First-principles data

Task: estimate the r²SCAN+rVV10 with HSE06 band edges result for KPrO$_{2}$(10$\bar{1}$4) on top of Cu$_{2}$ZnSnS$_{4}$(001) (remark: 4f levels left out).
Answer: valence band offset ΔE$_{v}$ (positive if lower in Cu$_{2}$ZnSnS$_{4}$) -2.01 eV and conduction band offset ΔE$_{c}$ (positive if lower in Cu$_{2}$ZnSnS$_{4}$) 1.68 eV

Q: What does r²SCAN+rVV10 with HSE06 band edges give for GaAs(110) on top of Al$_{5}$C$_{3}$N(0001)?
A: The valence band offset ΔE$_{v}$ (positive if lower in Al$_{5}$C$_{3}$N) is 0.192 eV and the conduction band offset ΔE$_{c}$ (positive if lower in Al$_{5}$C$_{3}$N) is -0.803 eV.

Task: estimate the r²SCAN+rVV10 with HSE06 band edges result for Ca$_{2}$ZnN$_{2}$(001) on top of InGaAs$_{2}$(100) [zincblende (110)].
Answer: valence band offset ΔE$_{v}$ (positive if lower in InGaAs$_{2}$) 0.294 eV and conduction band offset ΔE$_{c}$ (positive if lower in InGaAs$_{2}$) 1.33 eV

Q: What does r²SCAN+rVV10 with HSE06 band edges give for Sc$_{2}$O$_{2}$S(0001) on top of NaBr(100)?
A: The valence band offset ΔE$_{v}$ (positive if lower in NaBr) is 0.930 eV and the conduction band offset ΔE$_{c}$ (positive if lower in NaBr) is -1.16 eV.

Q: What does r²SCAN+rVV10 with HSE06 band edges give for BaS(100) on top of Ba$_{5}$Sb$_{4}$(001)?
A: The valence band offset ΔE$_{v}$ (positive if lower in Ba$_{5}$Sb$_{4}$) is -2.18 eV and the conduction band offset ΔE$_{c}$ (positive if lower in Ba$_{5}$Sb$_{4}$) is 0.172 eV.

Q: What does r²SCAN+rVV10 with HSE06 band edges give for hexagonal CuAlO$_{2}$(10$\bar{1}$0) on top of WSe$_{2}$(0001)?
A: The valence band offset ΔE$_{v}$ (positive if lower in WSe$_{2}$) is -0.945 eV and the conduction band offset ΔE$_{c}$ (positive if lower in WSe$_{2}$) is 1.14 eV.

Task: estimate the r²SCAN+rVV10 with HSE06 band edges result for Cu$_{3}$NbS$_{4}$(100) on top of Ge(100), coincidence cell 2.
Answer: valence band offset ΔE$_{v}$ (positive if lower in Ge) -1.14 eV and conduction band offset ΔE$_{c}$ (positive if lower in Ge) 0.769 eV

Q: What does r²SCAN+rVV10 with HSE06 band edges give for BP(111)B on top of CaF$_{2}$(111)?
A: The valence band offset ΔE$_{v}$ (positive if lower in CaF$_{2}$) is 5.67 eV and the conduction band offset ΔE$_{c}$ (positive if lower in CaF$_{2}$) is -1.88 eV.

Q: What does r²SCAN+rVV10 with HSE06 band edges give for ZnAl$_{2}$S$_{4}$(100) on top of cubic BN(100), coincidence cell 2?
A: The valence band offset ΔE$_{v}$ (positive if lower in BN) is -0.733 eV and the conduction band offset ΔE$_{c}$ (positive if lower in BN) is -3.11 eV.

In the lab, the interface of Si with GaAs shows a valence band offset of 0.05 eV (in size, photoemission) and a conduction band offset of 0.19 eV (GaAs's edge is the higher, (110) face, amorphous Si on GaAs(110), photoemission).
Task: estimate the r²SCAN+rVV10 with HSE06 band edges result for F-43m GaAs(110) on Fd-3m Si(110), fit 3.
Answer: valence band offset ΔE$_{v}$ (positive if lower in Si) 0.0868 eV and conduction band offset ΔE$_{c}$ (positive if lower in Si) 0.277 eV

Q: What does r²SCAN+rVV10 with HSE06 band edges give for Bi$_{2}$Se$_{3}$(0001) on top of cubic HfO$_{2}$(111)?
A: The valence band offset ΔE$_{v}$ (positive if lower in HfO$_{2}$) is 1.93 eV and the conduction band offset ΔE$_{c}$ (positive if lower in HfO$_{2}$) is -3.28 eV.

Task: estimate the r²SCAN+rVV10 with HSE06 band edges result for BaMg$_{2}$Sb$_{2}$(0001) on top of GaAs(111)B.
Answer: valence band offset ΔE$_{v}$ (positive if lower in GaAs) -0.545 eV and conduction band offset ΔE$_{c}$ (positive if lower in GaAs) -0.685 eV